Within harmonic transition-state theory on rev-vdW-DF2, the reaction CH3CH2OH* → CH3CH2O* + H* on Mo(110) precovered with 5.3 I per nm² (1.12 nm² cell) (remark: this method missed its lab check on clean surfaces' barriers; the layer rearranges into a higher form than its reference, and a lower one may exist; any barrier to entering the layer is left out) is found to have a log₁₀ of the reaction probability per gas-surface collision at 300 °C, without blocking by the layer of -0.4. CH₃CH(CH₃)OH(a) → CH₃C(CH₃)OH(a) + H(a) on Ru(0001) precovered with 1.3 hexafluoroacetylacetonato ligands/nm² (1.59 nm² cell, hfac: hexafluoroacetylacetonate) was studied in harmonic transition-state theory on r2SCAN+rVV10//rev-vdW-DF2 (remark: the same calculation in rev-vdW-DF2 missed its lab check on clean surfaces' barriers; any barrier to entering the layer is left out; may be too fast, as any rise to the separated fragments isn't counted), where its log₁₀ of the reaction probability per gas-surface collision at 300 °C, without blocking by the layer equals 0.0. H abstraction from HCOOH* forming COOH* and H* on Ir(111) functionalized with 3.1 acac per nm² (1.61 nm² cell, acac: acetylacetonate) was studied in harmonic transition-state theory on optB88-vdW//rev-vdW-DF2 (remark: the same calculation in rev-vdW-DF2 missed its lab check on clean surfaces' barriers; the layer has a lower arrangement that the search missed; counts from the reactant's rearranged layer; the top may be too high, as its layer is in a higher form than the reactant's; the search may have missed a lower arrangement of the layer; any barrier to entering the layer is left out), where its log₁₀ of the reaction probability per gas-surface collision at 300 °C, without blocking by the layer equals -5.5. the elementary step BH₃* → BH₂* + H* on Cl-covered Rh(211) with 5.6 preadsorbed Cl atoms per nm² (1.07 nm² of surface per periodic cell) was studied in harmonic transition-state theory on r2SCAN+rVV10//rev-vdW-DF2 (remark: the same calculation in rev-vdW-DF2 missed its lab check on clean surfaces' barriers; any barrier to entering the layer is left out; the slab's lower magnetic state isn't used), where its log₁₀ of the reaction probability per gas-surface collision at 300 °C, without blocking by the layer equals 0.0.